Formula & Space group & Case & Theory & Result \\
\hline
GaHfSc$_{2}$ (110) & No. 123 & 4.5 Å thin film & PBEsol+SOC & electronic DOS in a window of about ±0.2 eV centered on the Fermi energy 0.974 states/eV per atom \\
AuIn2Sn2Sb & R-3m & - & TM & electronic DOS in a window of about ±0.2 eV centered on the Fermi energy 0.411 states/eV per atom \\
ScCaSe$_{2}$ & No. 129 & - & DFT-PBEsol & electronic DOS in a window of about ±0.2 eV centered on the Fermi energy 0.345 states/eV per atom; Voigt–Reuss–Hill shear modulus 41.85 GPa; polycrystalline Young's modulus (Hill) 104.0 GPa; second-order elastic constant C$_{11}$ 123.0 GPa; second-order elastic constant C$_{12}$ 65.87 GPa; second-order elastic constant C$_{13}$ 18.28 GPa \\
CrMgF$_{6}$ (11$\bar{2}$0) & No. 149 & 9.6 Å thin film & DFT-PBEsol & electronic DOS in a window of about ±0.2 eV centered on the Fermi energy 0.701 states/eV per atom; spin polarization near E$_{F}$ 96.76 %; maximum site-projected spin moment 1.816 Bohr magnetons \\